First-principles data

[r²SCAN+rVV10] amorphous phase of Hf2Si2O5N2, one H2 molecule, at one cell's bottleneck, in a ring of 3 Hf, 2 Si, 1 N and 4 O atoms, centred 1.57 Å from the nearest atom of the undisturbed glass, closest contact H to O 1.69 Å, at the transition state (remark: a learned potential made the glass; bonds of the glass change): highest harmonic frequency of the guest (host atoms fixed) = 4210 1/cm, 2nd highest harmonic frequency from the guest-only partial Hessian = 1020 1/cm, 3rd highest harmonic frequency of the guest (host atoms fixed) = 880 1/cm, harmonic wavenumber ν̃ of the 4th highest guest mode in a rigid glass matrix = 760 1/cm, harmonic wavenumber ν̃ of the 5th highest guest mode in a rigid glass matrix = 670 1/cm